First-principles data

compound; space group; system; theory; remark; result
monoclinic Hf2SnSSe5; Cm; -; r²SCAN+D3(BJ); -; "cell parameter a 6.545 Å; b 11.27 Å; cell length c 6.226 Å"
tetragonal Mg3Sc4Rh; P4/mmm; (110) facet, slab thickness = 9.2 Å; r²SCAN+D3(BJ)-ATM; doubtful; spin polarization near the Fermi level 23.42 %
trigonal CoNiCu6; P3m1; -; EAM (force field); -; lowest optical-branch frequency at the BZ center (negative for an imaginary mode) 39.04 cm^-1
orthorhombic IrCuB; Fdd2; -; HSE06; -; electronic density of states near the Fermi level (within about 0.4 eV) 0.152 states/eV per atom